First-principles data

When electrons in K3SiF7 [P4/mbm] is calculated with HSE06 + SOC, the Seebeck coefficient S at T = 300 K and doping concentration 1e+18 cm⁻³ is -416 μV K⁻¹, the Seebeck coefficient S at T = 300 K and doping concentration 1e+19 cm⁻³ is -224 μV K⁻¹ and the Seebeck coefficient S at T = 300 K and doping concentration 1e+20 cm⁻³ is -73 μV K⁻¹. When free holes in 4H-carborundum is calculated with r2SCAN + SOC, the Seebeck coefficient S at T = 300 K and doping concentration 1e+18 cm⁻³ is 607 μV K⁻¹, the Seebeck coefficient S at T = 300 K and doping concentration 1e+19 cm⁻³ is 409 μV K⁻¹, the Seebeck coefficient S at T = 300 K and doping concentration 1e+20 cm⁻³ is 218 μV K⁻¹ and the Seebeck coefficient S at T = 300 K and doping concentration 1e+21 cm⁻³ is 69 μV K⁻¹. When electrons in Zn3BeTe4 [P-43m] is calculated with HSE06 + SOC, the Seebeck coefficient S at T = 300 K and doping concentration 1e+18 cm⁻³ is -472 μV K⁻¹, the Seebeck coefficient S at T = 300 K and doping concentration 1e+19 cm⁻³ is -283 μV K⁻¹, the Seebeck coefficient S at T = 300 K and doping concentration 1e+20 cm⁻³ is -134 μV K⁻¹ and the Seebeck coefficient S at T = 300 K and doping concentration 1e+21 cm⁻³ is -55 μV K⁻¹. When conduction-band electrons in strontium metagermanate [C2/c] is calculated with r2SCAN + SOC, the Seebeck coefficient S at T = 300 K and doping concentration 1e+18 cm⁻³ is -384 μV K⁻¹, the Seebeck coefficient S at T = 300 K and doping concentration 1e+19 cm⁻³ is -195 μV K⁻¹ and the Seebeck coefficient S at T = 300 K and doping concentration 1e+20 cm⁻³ is -60 μV K⁻¹. We ran r2SCAN + SOC on conduction-band electrons in lutetium magnesium germanide (Lu2MgGe2) [P4/mbm] (remark: The undoped crystal's own electrons and holes change the coefficient by 10 μV/K or more up to 10²¹ per cm³ at 300 K, up to 10²¹ at 600 K and up to 10²¹ at 900 K, and the second set's often at heavier doping and lower temperature too. Those values, of which some even have their sign reversed, hang on the overlap, and on giving electrons and holes the same relaxation time. r2SCAN can close a real gap. HSE06 gives these bands no gap) and found that its Seebeck coefficient S at T = 300 K and doping concentration 1e+18 cm⁻³ is 3 μV K⁻¹, its Seebeck coefficient S at T = 300 K and doping concentration 1e+19 cm⁻³ is 3 μV K⁻¹, its Seebeck coefficient S at T = 300 K and doping concentration 1e+20 cm⁻³ is 3 μV K⁻¹ and its Seebeck coefficient S at T = 300 K and doping concentration 1e+21 cm⁻³ is 3 μV K⁻¹. We ran HSE06 + SOC on holes in BN [P63/mmc] and found that its Seebeck coefficient S at T = 300 K and doping concentration 1e+18 cm⁻³ is 537 μV K⁻¹, its Seebeck coefficient S at T = 300 K and doping concentration 1e+19 cm⁻³ is 341 μV K⁻¹, its Seebeck coefficient S at T = 300 K and doping concentration 1e+20 cm⁻³ is 158 μV K⁻¹ and its Seebeck coefficient S at T = 300 K and doping concentration 1e+21 cm⁻³ is 45 μV K⁻¹. We ran r2SCAN + SOC on free holes in zinc tin diarsenide [R3m] (remark: The undoped crystal's own electrons and holes change the coefficient by 10 μV/K or more up to 10¹⁹ per cm³ at 300 K, up to 10²⁰ at 600 K and up to 10²⁰ at 900 K, and the second set's often at heavier doping and lower temperature too. Those values, of which some even have their sign reversed, hang on the gap, and on giving electrons and holes the same relaxation time. r2SCAN usually makes a gap too narrow. HSE06 gives these bands a gap of 0.04 eV) and found that its Seebeck coefficient S at T = 300 K and doping concentration 1e+18 cm⁻³ is -60 μV K⁻¹, its Seebeck coefficient S at T = 300 K and doping concentration 1e+19 cm⁻³ is 94 μV K⁻¹, its Seebeck coefficient S at T = 300 K and doping concentration 1e+20 cm⁻³ is 97 μV K⁻¹ and its Seebeck coefficient S at T = 300 K and doping concentration 1e+21 cm⁻³ is 28 μV K⁻¹. When free holes in hafnium tin oxide (HfSnO4) [Cmmm] is calculated with HSE06 + SOC, the Seebeck coefficient S at T = 300 K and doping concentration 1e+18 cm⁻³ is 562 μV K⁻¹, the Seebeck coefficient S at T = 300 K and doping concentration 1e+19 cm⁻³ is 365 μV K⁻¹, the Seebeck coefficient S at T = 300 K and doping concentration 1e+20 cm⁻³ is 178 μV K⁻¹ and the Seebeck coefficient S at T = 300 K and doping concentration 1e+21 cm⁻³ is 55 μV K⁻¹. We ran HSE06 + SOC on free holes in wurtzite cuprous iodide [P63mc] and found that its Seebeck coefficient S at T = 300 K and doping concentration 1e+18 cm⁻³ is 459 μV K⁻¹, its Seebeck coefficient S at T = 300 K and doping concentration 1e+19 cm⁻³ is 271 μV K⁻¹, its Seebeck coefficient S at T = 300 K and doping concentration 1e+20 cm⁻³ is 127 μV K⁻¹ and its Seebeck coefficient S at T = 300 K and doping concentration 1e+21 cm⁻³ is 35 μV K⁻¹. When conduction-band electrons in Ba-Pt compound BaPt [P63/mmc] is calculated with r2SCAN + SOC (remark: The undoped crystal's own electrons and holes change the coefficient by 10 μV/K or more up to 10²¹ per cm³ at 300 K, up to 10²¹ at 600 K and up to 10²¹ at 900 K, and the second set's often at heavier doping and lower temperature too. Those values hang on the overlap, and on giving electrons and holes the same relaxation time. HSE06 gives these bands no gap), the Seebeck coefficient S at T = 300 K and doping concentration 1e+18 cm⁻³ is -10 μV K⁻¹, the Seebeck coefficient S at T = 300 K and doping concentration 1e+19 cm⁻³ is -10 μV K⁻¹, the Seebeck coefficient S at T = 300 K and doping concentration 1e+20 cm⁻³ is -12 μV K⁻¹ and the Seebeck coefficient S at T = 300 K and doping concentration 1e+21 cm⁻³ is -23 μV K⁻¹. When electrons in Bi2S3 [C2/m] is calculated with r2SCAN + SOC (remark: The undoped crystal's own electrons and holes change the coefficient by 10 μV/K or more up to 10¹⁸ per cm³ at 600 K and up to 10¹⁹ at 900 K, and the second set's often at heavier doping and lower temperature too. Those values hang on the gap, and on giving electrons and holes the same relaxation time. r2SCAN usually makes a gap too narrow. HSE06 gives these bands a gap of 0.62 eV), the Seebeck coefficient S at T = 300 K and doping concentration 1e+18 cm⁻³ is -342 μV K⁻¹, the Seebeck coefficient S at T = 300 K and doping concentration 1e+19 cm⁻³ is -162 μV K⁻¹ and the Seebeck coefficient S at T = 300 K and doping concentration 1e+20 cm⁻³ is -55 μV K⁻¹. When electrons in SrF4 [C2/m] is calculated with r2SCAN + SOC (remark: The electrons are so heavy that they may hop rather than move in bands, which the calculation assumes), the Seebeck coefficient S at T = 300 K and doping concentration 1e+18 cm⁻³ is -876 μV K⁻¹, the Seebeck coefficient S at T = 300 K and doping concentration 1e+19 cm⁻³ is -678 μV K⁻¹, the Seebeck coefficient S at T = 300 K and doping concentration 1e+20 cm⁻³ is -480 μV K⁻¹ and the Seebeck coefficient S at T = 300 K and doping concentration 1e+21 cm⁻³ is -281 μV K⁻¹. We ran r2SCAN + SOC on conduction-band electrons in Sr3(BO3)As [P63/mmc] and found that its Seebeck coefficient S at T = 300 K and doping concentration 1e+18 cm⁻³ is -337 μV K⁻¹, its Seebeck coefficient S at T = 300 K and doping concentration 1e+19 cm⁻³ is -156 μV K⁻¹, its Seebeck coefficient S at T = 300 K and doping concentration 1e+20 cm⁻³ is -81 μV K⁻¹ and its Seebeck coefficient S at T = 300 K and doping concentration 1e+21 cm⁻³ is -67 μV K⁻¹. We ran r2SCAN + SOC on electrons in C20H12FeN8Pd [P-1] (remark: The undoped crystal's own electrons and holes change the coefficient by 10 μV/K or more up to 10¹⁸ per cm³ at 900 K, and the second set's often at heavier doping and lower temperature too. Those values hang on the gap, and on giving electrons and holes the same relaxation time. r2SCAN usually makes a gap too narrow. HSE06 gives these bands a gap of 2.87 eV; The electrons are so heavy that they may hop rather than move in bands, which the calculation assumes) and found that its Seebeck coefficient S at T = 300 K and doping concentration 1e+18 cm⁻³ is -744 μV K⁻¹, its Seebeck coefficient S at T = 300 K and doping concentration 1e+19 cm⁻³ is -545 μV K⁻¹, its Seebeck coefficient S at T = 300 K and doping concentration 1e+20 cm⁻³ is -345 μV K⁻¹ and its Seebeck coefficient S at T = 300 K and doping concentration 1e+21 cm⁻³ is -130 μV K⁻¹. When conduction-band electrons in barium niobium oxide (BaNb4O11) [P6322] is calculated with r2SCAN + SOC, the Seebeck coefficient S at T = 300 K and doping concentration 1e+18 cm⁻³ is -648 μV K⁻¹, the Seebeck coefficient S at T = 300 K and doping concentration 1e+19 cm⁻³ is -451 μV K⁻¹, the Seebeck coefficient S at T = 300 K and doping concentration 1e+20 cm⁻³ is -264 μV K⁻¹ and the Seebeck coefficient S at T = 300 K and doping concentration 1e+21 cm⁻³ is -122 μV K⁻¹. We ran HSE06 + SOC on free holes in HfTi2Ni2Pd2As4 [Pm] and found that its Seebeck coefficient S at T = 300 K and doping concentration 1e+18 cm⁻³ is -14 μV K⁻¹, its Seebeck coefficient S at T = 300 K and doping concentration 1e+19 cm⁻³ is -13 μV K⁻¹, its Seebeck coefficient S at T = 300 K and doping concentration 1e+20 cm⁻³ is -3 μV K⁻¹ and its Seebeck coefficient S at T = 300 K and doping concentration 1e+21 cm⁻³ is 43 μV K⁻¹. When free holes in In2Te2Se [Cc] is calculated with r2SCAN + SOC, the Seebeck coefficient S at T = 300 K and doping concentration 1e+18 cm⁻³ is 428 μV K⁻¹, the Seebeck coefficient S at T = 300 K and doping concentration 1e+19 cm⁻³ is 243 μV K⁻¹, the Seebeck coefficient S at T = 300 K and doping concentration 1e+20 cm⁻³ is 116 μV K⁻¹ and the Seebeck coefficient S at T = 300 K and doping concentration 1e+21 cm⁻³ is 39 μV K⁻¹. We ran r2SCAN + SOC on free holes in gallium orthoarsenate [C2221] (remark: The holes are so heavy that they may hop rather than move in bands, which the calculation assumes) and found that its Seebeck coefficient S at T = 300 K and doping concentration 1e+18 cm⁻³ is 747 μV K⁻¹, its Seebeck coefficient S at T = 300 K and doping concentration 1e+19 cm⁻³ is 549 μV K⁻¹, its Seebeck coefficient S at T = 300 K and doping concentration 1e+20 cm⁻³ is 355 μV K⁻¹ and its Seebeck coefficient S at T = 300 K and doping concentration 1e+21 cm⁻³ is 181 μV K⁻¹. When conduction-band electrons in Ag2MgGeTe4 [I-42m] is calculated with r2SCAN + SOC (remark: The undoped crystal's own electrons and holes change the coefficient by 10 μV/K or more up to 10¹⁹ per cm³ at 600 K and up to 10²⁰ at 900 K, and the second set's often at heavier doping and lower temperature too. Those values hang on the gap, and on giving electrons and holes the same relaxation time. r2SCAN usually makes a gap too narrow. HSE06 gives these bands a gap of 0.60 eV), the Seebeck coefficient S at T = 300 K and doping concentration 1e+18 cm⁻³ is -223 μV K⁻¹, the Seebeck coefficient S at T = 300 K and doping concentration 1e+19 cm⁻³ is -146 μV K⁻¹, the Seebeck coefficient S at T = 300 K and doping concentration 1e+20 cm⁻³ is -84 μV K⁻¹ and the Seebeck coefficient S at T = 300 K and doping concentration 1e+21 cm⁻³ is -32 μV K⁻¹. We ran HSE06 + SOC on conduction-band electrons in BaPtTeO6 [P312] and found that its Seebeck coefficient S at T = 300 K and doping concentration 1e+18 cm⁻³ is -558 μV K⁻¹, its Seebeck coefficient S at T = 300 K and doping concentration 1e+19 cm⁻³ is -362 μV K⁻¹, its Seebeck coefficient S at T = 300 K and doping concentration 1e+20 cm⁻³ is -184 μV K⁻¹ and its Seebeck coefficient S at T = 300 K and doping concentration 1e+21 cm⁻³ is -92 μV K⁻¹. We ran r2SCAN + SOC on free holes in bismuth copper oxide (BiCuO2) [C2/m] (remark: The undoped crystal's own electrons and holes change the coefficient by 10 μV/K or more up to 10¹⁹ per cm³ at 900 K, and the second set's often at heavier doping and lower temperature too. Those values, of which some even have their sign reversed, hang on the gap, and on giving electrons and holes the same relaxation time. r2SCAN usually makes a gap too narrow. HSE06 gives these bands a gap of 1.86 eV) and found that its Seebeck coefficient S at T = 300 K and doping concentration 1e+18 cm⁻³ is 742 μV K⁻¹, its Seebeck coefficient S at T = 300 K and doping concentration 1e+19 cm⁻³ is 543 μV K⁻¹, its Seebeck coefficient S at T = 300 K and doping concentration 1e+20 cm⁻³ is 345 μV K⁻¹ and its Seebeck coefficient S at T = 300 K and doping concentration 1e+21 cm⁻³ is 148 μV K⁻¹. When free holes in Ruddlesden-Popper SrSm2Al2O7 is calculated with r2SCAN + SOC, the Seebeck coefficient S at T = 300 K and doping concentration 1e+18 cm⁻³ is 624 μV K⁻¹, the Seebeck coefficient S at T = 300 K and doping concentration 1e+19 cm⁻³ is 426 μV K⁻¹, the Seebeck coefficient S at T = 300 K and doping concentration 1e+20 cm⁻³ is 232 μV K⁻¹ and the Seebeck coefficient S at T = 300 K and doping concentration 1e+21 cm⁻³ is 84 μV K⁻¹. We ran HSE06 + SOC on conduction-band electrons in indium gallium aluminum oxide (InGaAl2O6) [C2/c] and found that its Seebeck coefficient S at T = 300 K and doping concentration 1e+18 cm⁻³ is -363 μV K⁻¹, its Seebeck coefficient S at T = 300 K and doping concentration 1e+19 cm⁻³ is -177 μV K⁻¹ and its Seebeck coefficient S at T = 300 K and doping concentration 1e+20 cm⁻³ is -51 μV K⁻¹. We ran HSE06 + SOC on conduction-band electrons in Be2SnSiP4 [I-4] and found that its Seebeck coefficient S at T = 300 K and doping concentration 1e+18 cm⁻³ is -377 μV K⁻¹, its Seebeck coefficient S at T = 300 K and doping concentration 1e+19 cm⁻³ is -193 μV K⁻¹, its Seebeck coefficient S at T = 300 K and doping concentration 1e+20 cm⁻³ is -85 μV K⁻¹ and its Seebeck coefficient S at T = 300 K and doping concentration 1e+21 cm⁻³ is -40 μV K⁻¹. When conduction-band electrons in B1 calcium monotelluride is calculated with r2SCAN + SOC, the Seebeck coefficient S at T = 300 K and doping concentration 1e+18 cm⁻³ is -487 μV K⁻¹, the Seebeck coefficient S at T = 300 K and doping concentration 1e+19 cm⁻³ is -291 μV K⁻¹, the Seebeck coefficient S at T = 300 K and doping concentration 1e+20 cm⁻³ is -118 μV K⁻¹ and the Seebeck coefficient S at T = 300 K and doping concentration 1e+21 cm⁻³ is -30 μV K⁻¹. We ran HSE06 + SOC on holes in La3AgSnS7 [P63] and found that its Seebeck coefficient S at T = 300 K and doping concentration 1e+18 cm⁻³ is 547 μV K⁻¹, its Seebeck coefficient S at T = 300 K and doping concentration 1e+19 cm⁻³ is 352 μV K⁻¹, its Seebeck coefficient S at T = 300 K and doping concentration 1e+20 cm⁻³ is 181 μV K⁻¹ and its Seebeck coefficient S at T = 300 K and doping concentration 1e+21 cm⁻³ is 59 μV K⁻¹. When electrons in Al2(SO4)(OH)3Cl·6H2O [C2/c] is calculated with r2SCAN + SOC, the Seebeck coefficient S at T = 300 K and doping concentration 1e+18 cm⁻³ is -404 μV K⁻¹, the Seebeck coefficient S at T = 300 K and doping concentration 1e+19 cm⁻³ is -214 μV K⁻¹ and the Seebeck coefficient S at T = 300 K and doping concentration 1e+20 cm⁻³ is -68 μV K⁻¹. We ran r2SCAN + SOC on free holes in potassium zinc orthophosphate [Pna21] (remark: The holes are so heavy that they may hop rather than move in bands, which the calculation assumes) and found that its Seebeck coefficient S at T = 300 K and doping concentration 1e+18 cm⁻³ is 782 μV K⁻¹, its Seebeck coefficient S at T = 300 K and doping concentration 1e+19 cm⁻³ is 583 μV K⁻¹, its Seebeck coefficient S at T = 300 K and doping concentration 1e+20 cm⁻³ is 385 μV K⁻¹ and its Seebeck coefficient S at T = 300 K and doping concentration 1e+21 cm⁻³ is 190 μV K⁻¹. We ran r2SCAN + SOC on conduction-band electrons in SrCaZnSbP [Cmc21] (remark: The undoped crystal's own electrons and holes change the coefficient by 10 μV/K or more up to 10¹⁹ per cm³ at 600 K and up to 10¹⁹ at 900 K, and the second set's often at heavier doping and lower temperature too. Those values, of which some even have their sign reversed, hang on the gap, and on giving electrons and holes the same relaxation time. r2SCAN usually makes a gap too narrow. HSE06 gives these bands a gap of 0.61 eV) and found that its Seebeck coefficient S at T = 300 K and doping concentration 1e+18 cm⁻³ is -493 μV K⁻¹, its Seebeck coefficient S at T = 300 K and doping concentration 1e+19 cm⁻³ is -299 μV K⁻¹, its Seebeck coefficient S at T = 300 K and doping concentration 1e+20 cm⁻³ is -120 μV K⁻¹ and its Seebeck coefficient S at T = 300 K and doping concentration 1e+21 cm⁻³ is -17 μV K⁻¹. We ran HSE06 + SOC on conduction-band electrons in hexagonal cadmium(II) telluride and found that its Seebeck coefficient S at T = 300 K and doping concentration 1e+18 cm⁻³ is -206 μV K⁻¹ and its Seebeck coefficient S at T = 300 K and doping concentration 1e+19 cm⁻³ is -67 μV K⁻¹. We ran HSE06 + SOC on electrons in Bi4Te3Se3 [R3m] and found that its Seebeck coefficient S at T = 300 K and doping concentration 1e+18 cm⁻³ is -222 μV K⁻¹, its Seebeck coefficient S at T = 300 K and doping concentration 1e+19 cm⁻³ is -165 μV K⁻¹ and its Seebeck coefficient S at T = 300 K and doping concentration 1e+20 cm⁻³ is -44 μV K⁻¹. When free holes in Cu2BeSiSe4 [I-42m] is calculated with r2SCAN + SOC (remark: The undoped crystal's own electrons and holes change the coefficient by 10 μV/K or more up to 10¹⁸ per cm³ at 900 K, and the second set's often at heavier doping and lower temperature too. Those values hang on the gap, and on giving electrons and holes the same relaxation time. r2SCAN usually makes a gap too narrow. HSE06 gives these bands a gap of 1.63 eV), the Seebeck coefficient S at T = 300 K and doping concentration 1e+18 cm⁻³ is 492 μV K⁻¹, the Seebeck coefficient S at T = 300 K and doping concentration 1e+19 cm⁻³ is 305 μV K⁻¹, the Seebeck coefficient S at T = 300 K and doping concentration 1e+20 cm⁻³ is 151 μV K⁻¹ and the Seebeck coefficient S at T = 300 K and doping concentration 1e+21 cm⁻³ is 55 μV K⁻¹.